{"formula": "bare Cu(111)", "case": "ordered monolayer of the thiol C2H6S (R-SH → RS* + ½ H2, R = ethyl), 4.55 molecules per nm², 1 per cell", "xc": "optB88-vdW on rev-vdW-DF2 geometries", "remark": "this kind of calculation missed its lab check; without the metal adatoms that real thiolates bind; such changes were mostly too negative; noisy by about 0.05 eV", "WF shift vs. uncoated substrate [eV]": -1.32}
{"formula": "monoclinic gallia", "case": "V_Ga, charge -1, spin 1, on the Ga site with 4 O at a mean 1.84 Å, about C2h symmetry, nucleus: O with 4 Ga at 1.88 to 2.10 Å, 2.74 Å from the atom with the most spin, mean of 4 alike", "xc": "r2SCAN on HSE06 geometries", "oxygen-17 quadrupole coupling constant (QCC) [MHz]": -2.14, "atomic spin population (Voronoi partitioning) [electrons]": 0.031}
{"formula": "amorphous In-Ga-Zn oxide (In:Ga:Zn = 4:1:1)", "case": "Zn atom (bonded to 5 O; to 4 O without the defect; 3.39 Å from the defect) at an O vacancy (charge +2; the missing O was bonded to 3 In and 1 Zn; nearest metals In at 2.4 Å, In at 2.6 Å, Zn at 2.6 Å, In at 2.7 Å and In at 3.3 Å)", "xc": "DFT (r2SCAN)", "remark": "not checked against measurements; a learned potential made the glass; without the cell's charged background, about 0.2 eV higher per unit of positive charge; with the core hole its sign may differ", "initial-state contribution to the Zn 1s binding energy shift from the average over Zn atoms in the defect-free film [eV]": -0.29, "initial-state Zn 1s core-level binding energy shift relative to the same atom in the defect-free structure [eV]": -0.28}
{"formula": "gas-phase dissociative electron attachment e⁻ + SiMe2(NMe2)2 → SiMe2(NMe2)⁻ + NMe2", "xc": "ωB97M-V//ωB97X-D3(BJ)", "remark": "not checked against measurements", "thermochemical reaction threshold ΔE(0 K) [eV]": 3.26}
{"formula": "Ti2N (dititanium nitride)", "sg": "P42/mnm, tetragonal", "case": "F trapped at a vacancy of Ti, F coordination: 5 Ti + 2 N, incl. E_f of the Ti vacancy, μ_F from F2(g), μ_Ti from elemental Ti", "xc": "PBEsol on rescaled r2SCAN geometries", "remark": "not checked against measurements", "E_sol (no ZPE) [eV]": 0.20, "energy of solution corrected for zero-point vibrations using r2SCAN frequencies [eV]": 0.22}
{"formula": "adsorbate-free W(110)", "case": "C atom (bonded to H and 2 C, and to 2 W of the surface; one of 2 alike) of intact adsorbed pyrrole, θ = 0.88 nm⁻²", "xc": "r2SCAN ΔSCF on r2SCAN+rVV10 geometries", "remark": "not checked against measurements", "core-level C 1s binding-energy shift (relative to C bonded to H and 2 C in gaseous pyrrole, after adding the adsorbate-free surface's work function) [eV]": -0.66, "initial-state part of the C 1s shift (relative to C bonded to H and 2 C in gaseous pyrrole, after adding the adsorbate-free surface's work function) [eV]": 2.53, "final-state (screening) part of the C 1s shift (relative to C bonded to H and 2 C in gaseous pyrrole, after adding the adsorbate-free surface's work function) [eV]": -3.19}
{"formula": "amorphous oxide with a metal composition of In:Ga:Zn = 2:3:1", "case": "O atom (neighbours Zn at 1.92 Å (which has 4 O), Ga at 2.12 Å (4 O), In at 2.15 Å (6 O), In at 2.25 Å (6 O); 2.8 Å from the defect) at an O vacancy (charge +1; the missing O was bonded to 1 In and 2 Ga; nearest metals Ga at 1.9 Å, In at 2.6 Å, Ga at 2.8 Å, In at 3.2 Å and Ga at 3.5 Å)", "xc": "DFT (r2SCAN)", "remark": "not checked against measurements; a learned potential made the glass; it may ionize in a larger cell; this form is never the stable one in HSE06", "A_iso(¹⁷O) [MHz]": -86.0, "smallest-magnitude principal value of the ¹⁷O hyperfine tensor [MHz]": -82.0, "intermediate-magnitude ¹⁷O A-tensor principal component [MHz]": -82.0, "¹⁷O HFC tensor principal value of greatest magnitude [MHz]": -96.0}
{"formula": "aqueous oxidation of the Ge-Ge bond of Ge(GeH3)(SiH3)(OH)-GeH3 (a cluster model of SiGe) by peracetic acid", "case": "3 extra explicit waters, c(etchant) = 1 mol/L, oxidation in one step", "xc": "B3LYP-D4/C-PCM", "remark": "this method missed its lab check; B3LYP-D4 and ωB97M-V disagree, so the saddle may be misplaced; ωB97M-V's barriers for Ge and SiGe are far above those from measured etch rates", "G(top) − G(bottom) at 25 °C for the two points that set the ωB97M-V barrier [kJ/mol]": 99.7}
{"formula": "gaseous Sn(SiCl3)Cl3", "case": "name: trichloro(trichlorosilyl)tin", "xc": "ωB97X-D3(BJ)", "Sn Hirshfeld charge [e]": 0.42, "Hirshfeld charge on the trichlorosilyl ligand [e]": 0.09, "charge from Hirshfeld population analysis on each terminal Cl bound to the central Sn [e]": -0.17}
{"formula": "the transition state of the gas-phase ligand exchange SnCl4 + SiH2Cl2 → SnHCl3 + SiHCl3", "case": "singlet path", "xc": "ωB97X-D3(BJ)", "d(Sn–Cl) of the breaking bond [Å]": 2.49, "MBO(Sn–Cl) for the breaking bond": 0.57, "d(Si–H) of the breaking bond [Å]": 1.64, "MBO(Si–H) for the breaking bond": 0.50, "r(Sn–H) for the bond being formed [Å]": 1.87, "Mayer bond order (MBO) of the Sn–H bond being formed": 0.44}
{"formula": "bare (0001) face of beta-Si3N4", "case": "S atom (bonded to H and C, and to Si of the surface) of intact adsorbed EtSH, θ = 0.67 nm⁻²", "xc": "HSE06 ΔSCF on r2SCAN+rVV10 geometries", "remark": "not checked against measurements; the surface is metastable, as it has a lower form; at best metastable, as a reacted form is lower", "S 2p3/2 binding energy shift vs. S bound to H and C in gaseous EtSH [eV]": 1.18}
{"formula": "CoAl", "sg": "Pm-3m", "case": "free-standing 0.93 nm diameter [110] nanowire, 24 atoms per repeat, as Al12Co12, 300 K, current along the wire", "xc": "r2SCAN on rescaled PBEsol geometries", "remark": "not checked against measurements", "ballistic conductance at E − EF = -0.2 eV [G₀]": 4.15, "ballistic conductance at E − EF = -0.1 eV [G₀]": 4.37, "ballistic conductance at E − EF = +0.1 eV [G₀]": 4.25, "ballistic conductance at E − EF = +0.2 eV [G₀]": 3.25}
{"formula": "gas-phase ion-pair dissociation e⁻ + Nb(O)H2 → NbH2⁺ (rearranged) + O⁻ + e⁻", "xc": "B2GP-PLYP-D3(BJ)//ωB97X-D3(BJ)", "remark": "not checked against measurements", "thermochemical reaction threshold ΔE(0 K) [eV]": 13.64}
{"formula": "surface reaction chain-C6(ads) → CCCC(ads) + C2(ads) on Ru(0001)", "case": "chain-C6: a chain of bare carbon atoms", "xc": "r2SCAN+rVV10//rev-vdW-DF2", "remark": "the same calculation in rev-vdW-DF2 missed its lab check", "reaction barrier measured from the adsorbed reactant [eV]": 1.38}
{"formula": "the gas-phase dissociative electron attachment e⁻ + TiCpF3 → TiF3⁻ + Cp", "xc": "r2SCAN-D4//ωB97X-D3(BJ)", "remark": "not checked against measurements", "thermochemical reaction threshold ΔE(0 K) [eV]": 2.41}
{"formula": "an isolated pair of neutral Zr and Cd atoms", "case": "lowest electronic state found, relative to the separate atoms", "xc": "scalar-relativistic MP2", "remark": "not checked against measurements", "interaction potential at an internuclear distance of 1 Å [eV]": 214.8, "interaction potential at an internuclear distance of 1.1 Å [eV]": 138.7, "interaction potential at an internuclear distance of 1.2 Å [eV]": 91.61, "interaction potential at an internuclear distance of 1.3 Å [eV]": 61.48, "interaction potential at an internuclear distance of 1.4 Å [eV]": 41.78, "interaction potential at an internuclear distance of 1.5 Å [eV]": 28.72}